Computed values

Within PBEsol, Mn4Pt4Ni5 (space group I4/m) (remark: not the ground state) is found to have a DOS within ~0.4 eV of EF of 1.057 states/eV per atom, a spin polarization near the Fermi level of 20.27 % and a largest atomic spin magnetic moment of 3.202 μ_B.
Within r²SCAN, Ti5TaIr2 (space group P-4m2) is found to have a DOS within ~0.4 eV of EF of 1.090 states/eV per atom.
Within optB88-vdW, gamma-Nb4N3 (space group I4/mmm) is found to have a DOS within ~0.4 eV of EF of 0.409 states/eV per atom.
Within r2SCAN+D3(BJ), a neutral selenium-site vacancy (V_Se) (site 2 of 9) in Hf4TaSSe9 (space group P1) (cell size N_atoms = 30) is found to have a DOS within ~0.4 eV of EF of 0.312 states/eV per atom.
Ta4GaAlC2 (space group P-6m2) was studied in SOGGA, where its DOS within ~0.4 eV of EF equals 0.333 states/eV per atom.
Within HSE06, Al substituting for Ge in Zr2Fe3Ge (space group P63/mmc) (1 in 6) (remark: doubtful: the cells may be in different spin or electronic states, so their differences needn't come from the stated change) is found to have a DOS within ~0.4 eV of EF of 0.466 states/eV per atom, a spin polarization near the Fermi level of -21.37 %, a net spin magnetisation per cell of 36.22 μ_B and a largest atomic spin magnetic moment of 3.044 μ_B.
TaW3S4Se4 (space group Cm) was studied in HSE06+D3(BJ), where its DOS within ~0.4 eV of EF equals 0.192 states/eV per atom.
A neutral manganese-site vacancy (V_Mn) (site 2 of 5) in TaMn3 (space group P3m1) (cell size N_atoms = 36) was studied in r²SCAN (remark: not the ground state; doubtful: the cells may be in different spin or electronic states, so their differences needn't come from the stated change), where its DOS within ~0.4 eV of EF equals 0.844 states/eV per atom, its spin polarization near the Fermi level equals -10.52 % and its net spin magnetisation per cell equals 33.73 μ_B.